Simulation summary

## YMn₃O₆ in Pban
DFT-r2SCAN results
mass per unit volume: 5.09 g/cc
energy relative to competing phases: 73 meV atom⁻¹
cohesive energy: 5.59 eV per atom

## double perovskite Sr2AlTaO6 in Fm-3m
DFT-r2SCAN results
mass per unit volume: 6.74 g/cc
energy relative to competing phases: -55 meV atom⁻¹
cohesive energy: 6.59 eV per atom